DFT results

LDA gives parallel-stacked 4-layer WS2 with an AbA BcB AbA BcB sequence (sites lettered from the bottom, anions in capitals) (remark: not checked against measurements) a site-averaged electrostatic potential difference φ_2 − φ_1 (layers indexed bottom to top) of -65.5 mV, a site-averaged electrostatic potential difference φ_3 − φ_2 (layers indexed bottom to top) of 77.0 mV and a site-averaged electrostatic potential difference φ_4 − φ_3 (layers indexed bottom to top) of -90.5 mV.

optB86b-vdW predicts that a 4-layer stack of WSe2 in AbA CaC AbA BaB stacking (sites lettered from the bottom, anions in capitals) (remark: not checked against measurements) has a site-averaged electrostatic potential difference φ_2 − φ_1 (layers indexed bottom to top) of 57.1 mV, a site-averaged electrostatic potential difference φ_3 − φ_2 (layers indexed bottom to top) of -48.6 mV and a site-averaged electrostatic potential difference φ_4 − φ_3 (layers indexed bottom to top) of -9.7 mV.

HSE06 on r²SCAN+rVV10 geometries gives a 5-layer stack of MoS2 in AbA CaC AbA BcB CbC stacking (sites lettered from the bottom, anions in capitals) (remark: not checked against measurements) a site-averaged electrostatic potential difference φ_2 − φ_1 (layers indexed bottom to top) of 56.4 mV, a site-averaged electrostatic potential difference φ_3 − φ_2 (layers indexed bottom to top) of -50.8 mV, a site-averaged electrostatic potential difference φ_4 − φ_3 (layers indexed bottom to top) of -52.2 mV and a site-averaged electrostatic potential difference φ_5 − φ_4 (layers indexed bottom to top) of -7.5 mV.